Formula, System, Functional, Remark, Vacuum-referenced Ga 2p3/2 core-level binding energy calibrated against one experimental peak [eV]
bare β-Ga2O3(010), surface Ga atom (bonded to 4 O; 1.5 Å below the surface's top heavy atom; one of 4 alike), r2SCAN ΔSCF on r2SCAN+rVV10 geometries, "its lab check passed, but had no case like this; the surface is metastable, as it has a lower form; its calibration, in a metal, may not carry over", 1122.93